Computed values

## elpasolite Rb2NaAlF6 (Fm-3m)
r²SCAN results
formation energy per atom: -3.46 eV atom⁻¹

## Fe8Hg2Al3B8 (Immm)
r²SCAN results
formation energy per atom: -0.18 eV atom⁻¹

## orthorhombic SbO(AsO4) (P2_12_12_1)
r2SCAN+rVV10 results
formation energy per atom: -1.43 eV atom⁻¹

## cubic BaLaFeH7 (F-43m)
r²SCAN results
formation energy per atom: -0.38 eV atom⁻¹

## MgMoO3 (C2/m)
r²SCAN results
formation energy per atom: -2.31 eV atom⁻¹

## Ca2BeH6 (Fm-3m)
r²SCAN results
formation energy per atom: -0.48 eV atom⁻¹

## monoclinic SrSnS2 (P2_1/m)
r2SCAN+rVV10 results
formation energy per atom: -1.46 eV atom⁻¹

## orthorhombic PtGa3 (Cmcm)
r²SCAN results
formation energy per atom: -0.45 eV atom⁻¹